ωB97X-D3(BJ) run on gaseous MoCl(CO)4⁺, singlet, cation of: tetracarbonylchloromolybdenum (remark: a ground state's spin is unsure) finished: widest C–Mo–Cl angle = 141 degrees
ωB97X-D3(BJ) run on gaseous MoCl(CO)4, name: tetracarbonylchloromolybdenum finished: widest C–Mo–Cl angle = 134 degrees
ωB97X-D3(BJ) run on gaseous MoCpCl(CO)3⁺, doublet, cation of: tricarbonylchloro(cyclopentadienyl)molybdenum finished: widest C–Mo–Cl angle = 119 degrees, minimum carbon–molybdenum–cyclopentadienyl angle = 108 degrees, widest C-Mo-Cp bond angle = 115 degrees, ∠Cl–Mo–Cp = 126 degrees